{"formula": "CuAlTe2", "case": "neutral V_Te center (site 1 of 2) in a sheet, 36 atoms per supercell", "xc": "LDA", "IP [eV]": 4.77}
{"formula": "Sr2PdCuAs4", "case": "slab cut parallel to the (110) plane, ca. 8 Å thick, in the ordered crystal's own setting, outermost Pd sites occupied by Ni", "xc": "r²SCAN", "electronic DOS in a window of about ±0.2 eV centered on the Fermi energy [states/eV per atom]": 0.426}
{"formula": "(11-20) CrIr2Pd surface", "sg": "No. 166", "case": "film 6.7 angstroms in thickness", "xc": "PBEsol", "calculated band gap E_g [eV]": 0.00}
{"formula": "(110) KSrRhH6 surface", "sg": "No. 216", "case": "film 8.1 angstroms in thickness", "xc": "LDA", "remark": "doubtful: it includes the strain energy of another functional's geometry", "surface energy per unit area [J m⁻²]": 0.53}